Calculated properties

## monoclinic W3MoS6Te2 (Pm)
PET-OMAD-S+D3(BJ) (machine-learned potential) results
arithmetic mean of the Voigt and Reuss shear moduli: 43.32 GPa
Young's modulus E in the Hill approximation: 108.3 GPa
Voigt-Reuss-Hill Poisson ratio ν_VRH: 0.249

## trigonal vanadium diiodide (P-3m1)
DFT-LDA results
arithmetic mean of the Voigt and Reuss shear moduli: 14.11 GPa
Young's modulus E in the Hill approximation: 35.47 GPa
second-order elastic constant C11: 70.31 GPa
second-order elastic constant C12: 19.96 GPa
second-order elastic constant C13: 11.33 GPa
second-order elastic constant C33: 24.50 GPa

## orthorhombic ordered Hf0.25Ti0.75Si2 (C222)
SevenNet-l3i5 (machine-learned potential) results
arithmetic mean of the Voigt and Reuss shear moduli: 64.00 GPa
Young's modulus E in the Hill approximation: 168.4 GPa
Voigt-Reuss-Hill Poisson ratio ν_VRH: 0.316
longitudinal acoustic velocity (polycrystalline average): 6.784 km/s
aggregate shear-wave velocity VS: 3.519 km/s
θD^el: 479.4 K

## aluminum antimonide
r²SCAN results
arithmetic mean of the Voigt and Reuss shear moduli: 32.36 GPa
Young's modulus E in the Hill approximation: 81.36 GPa
second-order elastic constant C11: 86.09 GPa
second-order elastic constant C12: 40.71 GPa
second-order elastic constant C44: 41.05 GPa
experimental value: shear modulus = 33 GPa (polycrystal, 298 K), Young's modulus = 79.4 GPa (zincblende, isotropic polycrystal average), C11 = 89.39 GPa (sphalerite, 300 K, ultrasonic wave propagation), C12 = 43 GPa, C44 = 41.6 GPa (cubic ZnS structure)